At the r²SCAN+rVV10 level, ZrNiCuSi2 (I-4m2) shows a calculated energy band gap of 0.00 eV. According to DFT-PBEsol, SrCa3Hf4Sb8 (R-3m) (at 4 GPa) has a calculated energy band gap of 0.00 eV. According to HISS, LuFeNO (P4/mmm) (spins up-up-down-down) (remark: doubtful: the cells may be in different spin or electronic states, so their differences needn't come from the stated change) has a calculated energy band gap of 1.30 eV. At the r²SCAN+rVV10 level, RuCo₂Ni₂Si₁₀ (R3m, no. 160) (-3.6% biaxial strain in the (0001) plane) shows a calculated energy band gap of 0.00 eV. According to MS2, HfNi₃Si₄ (Pm, no. 6) (-4.5% biaxial strain in the (010) plane) has a calculated energy band gap of 0.00 eV. According to DFT (LDA), V₆CrRu (Cmmm, no. 65) (at 20 GPa) has a calculated energy band gap of 0.00 eV. According to HSE06+D3, BiSF (P3m1, no. 156) (remark: doubtful: it relaxed to a cell whose proportions differ from the given one's by over 8%) has a calculated energy band gap of 2.27 eV. According to PBEsol+DMFT, Co₅Al (P-62m, no. 189) (+1% biaxial strain in the (0001) plane) has a calculated energy band gap of 0.00 eV. At the r²SCAN+rVV10 level, C₁₀H₁₀Cl₂CdN₆O₂ (P-1, no. 2) shows a calculated energy band gap of 2.78 eV. At the PBEsol+DMFT level, Ba₂CoZnO₂S₂ (P3m1, no. 156) (+3.6% biaxial strain in the (0001) plane) shows a calculated energy band gap of 2.11 eV. At the hybrid DFT (HSE06) level, In₂AlP₂As (P3m1, no. 156) (+1.6% biaxial strain in the (0001) plane) shows a calculated energy band gap of 1.34 eV. According to LDA+SOC, Fe2In (P-3m1) has a calculated energy band gap of 0.00 eV.